Calculated properties

At the PBEsol on r2SCAN geometries level, N on O's site (2.0 Å into the amorphous ZrO2 from the electrode's outer plane; nearest its centre are N at 0.0 Å, Ti at 1.8 Å and Zr at 2.1 Å) in a stack of amorphous ZrO2 between TiN(001) electrodes with 5.2 more O per nm² (remark: atoms' shifts narrowly missed their lab check; one small model of the interface) shows a change in Ti 2p binding energy on introducing the defect (initial-state model, 2-atom average at 3.5 Å from the defect centre) of -0.02 eV and a defect-induced initial-state ΔE_B(O 1s) for one atom at a distance of 3.5 Å from the defect center of -0.10 eV.